optB88-vdW//rev-vdW-DF2 predicts that Ru(Me-amd)2(CO)2 adsorbed on Ru(10-15) precovered with 5.9 CO per nm² (1.69 nm² cell, Me-amd: N,N'-dimethylacetamidinate) (remark: the same calculation in rev-vdW-DF2 missed its lab check on clean surfaces; an adsorbed state may be short-lived) has a change in adsorption energy from the clean surface (positive if weaker) of 0.60 eV.
optB88-vdW//rev-vdW-DF2 gives Mo(N(CH3)2)4 adsorbed on Mo(110) precovered with 4.6 O per nm² (1.75 nm² cell) (remark: the same calculation in rev-vdW-DF2 missed its lab check on clean surfaces; an adsorbed state may be short-lived) a change in adsorption energy from the clean surface (positive if weaker) of 0.39 eV.